Calculated properties

At the MACE-MPA-0 (machine-learned potential) level, VNbO4 (space group I-4m2, no. 119) (-0.5% equibiaxial strain in (001)) shows a cell volume per atom of 12.9 Å3/atom.

According to DFT (PBE), KSrBr3 (space group P4/mbm) has a conduction-band effective mass of 0.39 m_e.